Formula	Symmetry	Case	experiment	Method	Result
K3O(NO2)	I4cm	(310) surface, ending in O over K, O and 2 N, from the bulk band edges	-	r²SCAN	electron affinity 2.19 eV
Zn(BF4)2	C2/c	(100) surface, ending in F over F and BF, from the bulk band edges	-	r²SCAN+rVV10	electron affinity 3.29 eV
In3GaO6	R-3	(21-34) surface, ending in InO over InO2	-	r²SCAN	surface energy 1.32 J/m²
Ba2Ag(PO4)2 (20-1) surface	C2/m	outermost layer Ba, subsurface O	-	r²SCAN	tensile surface stress averaged over directions -0.1 N/m
Mg2SeS	R-3m	(10-17) surface, ending in half a plane of S over Mg	-	r²SCAN	surface energy 0.64 J/m²
cesium cobalt chloride (Cs3CoCl5)	I4/mcm	(100) surface plane, outermost layer Cs, subsurface 2 Cl	-	r²SCAN+U+rVV10	filled surface states above valence top 0.14 eV; tensile surface stress averaged over directions 0.2 N/m
MgV4O10·4H2O	P-1	-	-	r²SCAN+U	nearest neighbours (O–H) 0.97 Å; nearest neighbours (V–O) 1.61 Å; nearest neighbours (Mg–O) 2.01 Å
B2 CsCl (211) surface	-	outermost layer a half-occupied layer of CsCl, subsurface CsCl, from the bulk band edges	CsCl (Pm-3m): ionisation energy = 7.71 eV (photoelectric threshold)	HSE06	ionization potential 6.59 eV